DFT results

Al5Cu2AgCo2 in Cm, monoclinic, neutral interstitial copper, supercell size: 30 atoms, reference: pure elements; vdW-DF-cx (remark: doubtful: it includes the strain energy of another functional's geometry); formation energy E_f: 0.0 eV